gaseous MoBr3 | PBE0-D3(BJ) | r(Mo-Br) between the central atom and the ligand: 2.381 Å | intrinsic atomic orbital partial charge on the central molybdenum: 0.90 e | q<sub>Bader</sub>(Mo), central atom: 1.39 e
the gas-phase protolysis MoO2Br2 + HCOOH → MoO2(HCOO)Br + HBr | ωB97X-D3(BJ) | length of the reacting Mo–Br bond in the first reactant: 2.38 Å | Mayer's bond order for the reacting molybdenum-bromine bond in the first-listed reactant: 1.03 | Hirshfeld charge of Mo in the first reactant: 0.83 e | length of the hydrogen–oxygen bond that reacts in the second reactant: 0.97 Å | Mayer bond order (MBO) of the reactive H–O bond in the second reactant: 0.95
gas-phase MoO<sub>2</sub>Br<sub>2</sub> + Si<sub>2</sub>H<sub>6</sub> ligand-exchange product complex before dissociation into MoH(O)<sub>2</sub>Br and SiH<sub>3</sub>SiH<sub>2</sub>Br, in the singlet electronic state | ωB97X-D3(BJ) | Mo-Br bond length (bond that breaks during the reaction): 3.02 Å | MBO of the Mo–Br bond that breaks in the reaction: 0.28 | Si-H bond length (bond that breaks during the reaction): 4.02 Å | MBO of the Si–H bond that breaks in the reaction: 0.00 | Mo–H separation for the bond created by the reaction: 1.70 Å | MBO of the Mo–H bond that forms in the reaction: 0.94
gaseous MoBr4, name: molybdenum tetrabromide | ωB97X-D3(BJ) | Mo(center)–Br(ligand) distance: 2.359 Å | smallest Br–Mo–Br bond angle: 109 ° | widest Br–Mo–Br angle: 110 °
gas-phase formation of MoO<sub>2</sub>(SiH<sub>3</sub>)Br and HBr from MoO<sub>2</sub>Br<sub>2</sub> and SiH<sub>4</sub> by silylation | ωB97X-D3(BJ) | length of the reacting Mo–Br bond in the first reactant: 2.38 Å | Mayer's bond order for the reacting molybdenum-bromine bond in the first-listed reactant: 1.03 | Hirshfeld charge of Mo in the first reactant: 0.83 e | length of the hydrogen–silicon bond that reacts in the second reactant: 1.48 Å | Mayer bond order (MBO) of the reactive H–Si bond in the second reactant: 0.96
product complex in the Mo(SiH<sub>3</sub>)Br<sub>3</sub> + SiH<sub>3</sub>Br silylation channel of the gas-phase MoBr<sub>4</sub> + Si<sub>2</sub>H<sub>6</sub> reaction, in the S = 1 spin state | ωB97X-D3(BJ) | Mo-Br bond length (bond that breaks during the reaction): 2.94 Å | MBO of the Mo–Br bond that breaks in the reaction: 0.25 | interatomic distance for the Si–Si bond that undergoes cleavage: 6.11 Å | bond order (Mayer) of the cleaving Si–Si bond: 0.00 | Mo–Si separation for the bond created by the reaction: 2.47 Å | MBO of the Mo–Si bond that forms in the reaction: 0.99
gaseous MoBr(CO)3⁻, singlet, anion of: bromotricarbonylmolybdenum | ωB97X-D3(BJ) | distance between Mo and Br: 2.540 Å | Mo(center)–C(ligand) distance: 1.902 Å | narrowest Br–Mo–C angle: 129 ° | widest Br–Mo–C angle: 130 ° | bond angle ∠(C–Mo–C): 84 °
gas-phase ligand-exchange intermediate (reactants MoO<sub>2</sub>Br<sub>2</sub> + AlH(CH<sub>3</sub>)<sub>2</sub>, products MoH(O)<sub>2</sub>Br + Al(CH<sub>3</sub>)<sub>2</sub>Br), singlet state, old and new bonds both present | ωB97X-D3(BJ) | Mo-Br bond length (bond that breaks during the reaction): 2.64 Å | MBO of the Mo–Br bond that breaks in the reaction: 0.62 | Al-H bond length (bond that breaks during the reaction): 1.73 Å | MBO of the Al–H bond that breaks in the reaction: 0.34 | Mo–H separation for the bond created by the reaction: 1.80 Å | MBO of the Mo–H bond that forms in the reaction: 0.54
the product complex of the gas-phase ligand exchange MoO2Br2 + Al(N(CH3)2)3 → MoO2(N(CH3)2)Br + Al(N(CH3)2)2Br, singlet | ωB97X-D3(BJ) | Mo-Br bond length (bond that breaks during the reaction): 4.08 Å | MBO of the Mo–Br bond that breaks in the reaction: 0.03 | Al-N bond length (bond that breaks during the reaction): 4.43 Å | MBO of the Al–N bond that breaks in the reaction: 0.00 | Mo–N separation for the bond created by the reaction: 1.90 Å | MBO of the Mo–N bond that forms in the reaction: 1.16
the transition state of the gas-phase reaction MoO2Br2 + cyclo[OSiH2OSiH2OSiH2] → MoO2(OSiH2OSiH2OSiH2Br)Br, singlet path; second reactant: a molecular model of a siloxane ring of three Si; surface modeled: silica | ωB97X-D3(BJ) | breaking Mo–Br bond length: 2.62 Å | Mayer bond order of the breaking Mo–Br bond: 0.61 | breaking Si–O bond length: 1.97 Å | Mayer bond order of the breaking Si–O bond: 0.50 | length of the forming Mo–O bond: 2.05 Å | Mayer bond order of the forming Mo-O bond: 0.44
gas-phase ligand exchange between MoBr<sub>4</sub> and AlH<sub>3</sub> to form MoHBr<sub>3</sub> and AlH<sub>2</sub>Br | ωB97X-D3(BJ) | length of the reacting Mo–Br bond in the first reactant: 2.36 Å | Mayer's bond order for the reacting molybdenum-bromine bond in the first-listed reactant: 1.17 | Hirshfeld charge of Mo in the first reactant: 0.49 e | length of the aluminum–hydrogen bond that reacts in the second reactant: 1.59 Å | Mayer bond order (MBO) of the reactive Al–H bond in the second reactant: 0.95 | Hirshfeld charge of the aluminum atom in the second reactant: 0.49 e
the gas-phase reaction MoO2Br2 + cyclo[CH2SiH2CH2SiH2] → MoO2(CH2SiH2CH2SiH2Br)Br, second reactant: a molecular model of a carbosilane ring of two Si; surface modeled: a low-k organosilicate | ωB97X-D3(BJ) (remark: the new group bends back onto the metal, which a surface may not allow) | Mo–Br distance in the product (broken bond): 3.45 Å | Mayer bond order of the broken Mo-Br bond in the product: 0.12 | length of the newly formed Mo–C bond in the product: 2.08 Å | product Mayer bond order for the newly created Mo–C bond: 1.02 | length of the newly formed Si–Br bond in the product: 2.24 Å | product Mayer bond order for the newly created Si–Br bond: 1.06
gas-phase ligand exchange between MoO<sub>2</sub>Br<sub>2</sub> and Si<sub>2</sub>H<sub>6</sub> to form MoH(O)<sub>2</sub>Br and SiH<sub>3</sub>SiH<sub>2</sub>Br | ωB97X-D3(BJ) | length of the reacting Mo–Br bond in the first reactant: 2.38 Å | Mayer's bond order for the reacting molybdenum-bromine bond in the first-listed reactant: 1.03 | Hirshfeld charge of Mo in the first reactant: 0.83 e | length of the silicon–hydrogen bond that reacts in the second reactant: 1.49 Å | Mayer bond order (MBO) of the reactive Si–H bond in the second reactant: 0.95 | Hirshfeld charge of the reacting Si atom in the second reactant: 0.2 e
gas-phase formation of MoO<sub>2</sub>(SiHCl<sub>2</sub>)Br and HBr from MoO<sub>2</sub>Br<sub>2</sub> and SiH<sub>2</sub>Cl<sub>2</sub> by silylation | ωB97X-D3(BJ) | length of the reacting Mo–Br bond in the first reactant: 2.38 Å | Mayer's bond order for the reacting molybdenum-bromine bond in the first-listed reactant: 1.03 | Hirshfeld charge of Mo in the first reactant: 0.83 e | length of the hydrogen–silicon bond that reacts in the second reactant: 1.47 Å | Mayer bond order (MBO) of the reactive H–Si bond in the second reactant: 0.94
gaseous MoBr2(CO)⁺, quartet, cation of: dibromo(carbonyl)molybdenum | ωB97X-D3(BJ) | Mo(center)–Br(ligand) distance: 2.327 Å | distance between Mo and C: 2.099 Å | bond angle ∠(Br–Mo–Br): 119 ° | ∠Br–Mo–C: 98 °
transition state of the gas-phase reaction MoO2Br2 + Si(OH)(NH2)3 → MoO2(OSi(NH2)3)Br + HBr, singlet path; second reactant: a molecular model of a silanol on nitride; surface modeled: silicon nitride | ωB97X-D3(BJ) (remark: another of the model's groups binds in the highest saddle, which may lie too low) | breaking Mo–Br bond length: 3.41 Å | Mayer bond order of the breaking Mo–Br bond: 0.20 | breaking H–O bond length: 1.34 Å | Mayer bond order of the breaking H–O bond: 0.25 | length of the forming Mo–O bond: 2.10 Å | Mayer bond order of the forming Mo-O bond: 0.53